First-principles data

With r²SCAN+rVV10, we obtain for a Pca2_1 Hf0.5Zr0.5O2 (101) slab in vacuum (8 cation layers) (polar axis c, Hf and Zr in alternate planes, at -1.5% biaxial strain, bare, faces named by its polarization as cut) (remark: not checked against measurements; the film left that phase as it relaxed, and what it became depends on the search) a cation sublattice layer spacing L7–L8 (L1 at the positive face of the polarization P) of 1.534 Å.
With r²SCAN+rVV10, we obtain for a Pca2_1 ZrO2 (011) slab in vacuum (8 cation layers) (polar axis c, with 4 H2O taken up on each face per 38 Å² cell) (remark: not checked against measurements) a cation sublattice layer spacing L7–L8 (L1 at the positive face of the polarization P) of 1.797 Å.